DFT results

| Crystal | Space group | Method | Result |
|---|---|---|---|
| tetragonal rubidium copper chloride RbCuCl3 | I4/mcm | r²SCAN | cell parameter a 7.147 Å; unit cell dimension c 9.455 Å; mass per unit volume 3.513 g/cc; average nearest-neighbor distance ⟨d_NN⟩ 2.498 Å; minimum atomic pair distance r_min 2.218 Å |
| cubic intermetallic LaYAgZn | F-43m | r²SCAN | cell parameter a 7.407 Å; mass per unit volume 6.556 g/cc; average nearest-neighbor distance ⟨d_NN⟩ 3.207 Å; minimum atomic pair distance r_min 3.207 Å |